Computed values

We ran the RPA on a reaction (on r²SCAN's orbitals, with some energies from r²SCAN) on monoclinic CoLi₃H₆ in C2/m (remark: from its rivals) and found that its average H₂ desorption energy for complete release (RPA) is 1.10 eV per molecule.
We ran the RPA on a reaction (on r²SCAN's orbitals) on cubic PtCaH₆ in F-43m (reaction: emptying_H2) and found that its average H₂ desorption energy for complete release (RPA) is 0.43 eV per molecule.
We ran the RPA on a reaction (on r²SCAN's orbitals, with some energies from r²SCAN) on monoclinic Mg₃Cs₂H₈ in C2/m (remark: from its rivals) and found that its average H₂ desorption energy for complete release (RPA) is 1.10 eV per molecule.